Task: estimate the LDA result for ScRhNiZn in F-43m.
Answer: DOS within ~0.4 eV of EF 0.482 states/eV per atom

Q: What does vdW-DF-C09 give for Vac_Ir^{0} (5-fold site) in La2Ir3ZnGe4 in C222 (30-atom supercell)?
A: The DOS within ~0.4 eV of EF is 0.543 states/eV per atom.

Q: What does PBEsol give for Ti_Zr in ordered Hf0.5Zr0.5As0.5P0.5 in P63mc (1 in every 8 substituted)?
A: The DOS within ~0.4 eV of EF is 0.270 states/eV per atom.

Q: What does vdW-DF-cx give for V substituting for Mo in MoPt2Si3 in Pmc21 (1 in 4)?
A: The DOS within ~0.4 eV of EF is 0.216 states/eV per atom.

Task: estimate the HSE06 result for Vac_Ni^{0} (site 3 of 4) in Ca3Ni8In in R3m (36-atom supercell).
Answer: DOS within ~0.4 eV of EF 0.502 states/eV per atom

Q: What does TASK give for Re4CrSi3 in I4/mcm?
A: The DOS within ~0.4 eV of EF is 0.700 states/eV per atom.

Task: estimate the PBEsol result for a neutral N interstitial in V5Mo4 in I4/mmm (27-atom cell).
Answer: DOS within ~0.4 eV of EF 0.753 states/eV per atom

Task: estimate the PBEsol result for Vac_Si^{0} (site 3 of 3) in Si3CGe2 in Cm (36-atom supercell).
Answer: DOS within ~0.4 eV of EF 0.179 states/eV per atom

Task: estimate the r2SCAN+SOC result for Hf2B3 in Cmcm.
Answer: DOS within ~0.4 eV of EF 0.278 states/eV per atom

Q: What does optPBE-vdW give for NbSe2 in P63/mmc?
A: The DOS within ~0.4 eV of EF is 0.642 states/eV per atom.

Q: What does r2SCAN+SOC give for Vac_Nb^{0} (site 2 of 2) in Nb4AuZnC2 in P-6m2 (32-atom supercell)?
A: The DOS within ~0.4 eV of EF is 0.499 states/eV per atom.

Q: What does HSE06 give for Ca6O5F in C2/m?
A: The DOS within ~0.4 eV of EF is 0.181 states/eV per atom.